Calculated properties

TaMnSr₂O₆ (space group P2₁/c, #14), at 300 K | r²SCAN+U | frequency below which heat is carried in 100 nm grains (50%) 87 cm-1 | frequency below which heat is carried in 100 nm grains (90%) 343 cm-1
orthorhombic MnNdO₃, at 300 K | r²SCAN+U | frequency below which heat is carried in 100 nm grains (50%) 81 cm-1 | frequency below which heat is carried in 100 nm grains (90%) 384 cm-1
MnFeTi(PO4)3 (space group R3c), at 600 K | r²SCAN+U | frequency below which heat is carried in 100 nm grains (50%) 72 cm-1 | frequency below which heat is carried in 100 nm grains (90%) 364 cm-1
La₂CN₃Cl (space group Cmmm, #65), at 300 K | r2SCAN | frequency below which heat is carried in 100 nm grains (50%) 77 cm-1 | frequency below which heat is carried in 100 nm grains (90%) 247 cm-1
La₂SrS₂F₄ (space group I4/mmm, #139), at 300 K | r2SCAN | frequency below which heat is carried in 100 nm grains (50%) 75 cm-1 | frequency below which heat is carried in 100 nm grains (90%) 178 cm-1
Mg₂Ge₂As₃P (space group C2, #5), at 300 K | r2SCAN | frequency below which heat is carried in 100 nm grains (50%) 65 cm-1 | frequency below which heat is carried in 100 nm grains (90%) 140 cm-1
SnMgTeO₆ (space group P321, #150), at 600 K | r2SCAN | frequency below which heat is carried in 100 nm grains (50%) 74 cm-1 | frequency below which heat is carried in 100 nm grains (90%) 171 cm-1
TaTe₄ (space group P4/ncc, #130), at 300 K | r²SCAN+rVV10 | frequency below which heat is carried in 100 nm grains (50%) 37 cm-1 | frequency below which heat is carried in 100 nm grains (90%) 72 cm-1
O3-NiO₂, at 600 K | r²SCAN+U+rVV10 | frequency below which heat is carried in 100 nm grains (50%) 213 cm-1 | frequency below which heat is carried in 100 nm grains (90%) 382 cm-1
Nd₂O₂S (space group P-3m1, #164), at 600 K | r2SCAN | frequency below which heat is carried in 100 nm grains (50%) 82 cm-1 | frequency below which heat is carried in 100 nm grains (90%) 172 cm-1
Sc₂SeO₆ (space group P321, #150), at 300 K | r2SCAN | frequency below which heat is carried in 100 nm grains (50%) 84 cm-1 | frequency below which heat is carried in 100 nm grains (90%) 214 cm-1
MgI₂O₆ (space group P2₁, #4), at 300 K | r2SCAN | frequency below which heat is carried in 100 nm grains (50%) 52 cm-1 | frequency below which heat is carried in 100 nm grains (90%) 134 cm-1